DFT results

Q: What does GGA-PBE give for K3Cl2Br [Immm, no. 71]?
A: The a is 4.578 Å, the unit-cell edge length b is 6.500 Å, the length of lattice vector c is 13.76 Å, the density is 2.174 g cm⁻³, the average nearest-neighbor distance is 3.197 Å and the shortest interatomic distance d_min is 3.174 Å.

Task: estimate the GGA-PBE result for NbSi6C7 [R3m, no. 160].
Answer: N(E) within ~0.4 eV of E_F 0.178 states/eV per atom